Crystal & Space group & Case & Theory & Remark & Result \\
\hline
monoclinic SnSSe & C2/m, no. 12 & sheet, 3-layer-thick film & r²SCAN+D3(BJ) & - & IP 6.46 eV \\
2H-tungsten ditelluride & P6_3/mmc, no. 194 & sheet, 3-layer-thick film & GLLB-SC & - & computed direct gap Eg,dir 1.412 eV \\
HfZr2TiSi4 & Pm & - & DFT-LDA & - & mean density of states in a window of roughly ±0.4 eV centred on EF 0.358 states/eV per atom \\
InGaAlAs3 & - & (010) film, about 10 Å thick ({100} on the underlying tetragonal axes) & HSE06@PBE & - & computed direct gap Eg,dir 1.548 eV \\
alpha-WB & I41/amd & (110) surface, 6.7 Å film & r2SCAN meta-GGA & - & mean density of states in a window of roughly ±0.2 eV centred on EF 0.446 states/eV per atom \\
GeBiSbSe4 & - & substitutional Sn on the Sb site in a sheet, substitution level 1/4 & GGA-PBE & doubtful & work function φ 5.44 eV \\
rhombohedral CdMnSSe & R3m, no. 160 & - & GGA-PBEsol & not the ground state & unit cell dimension a 3.790 Å; lattice constant c 18.71 Å; theoretical density 5.956 g/cm3; average distance from each atom to its closest neighbor 2.637 Å; separation of the closest pair of atoms 2.574 Å \\
monoclinic MgV2O6 (magnesium metavanadate) & C2/m, no. 12 & neutral Mg-on-vanadium antisite, 27-atom supercell, elemental reference states & r2SCAN meta-GGA & - & E_form 4.99 eV \\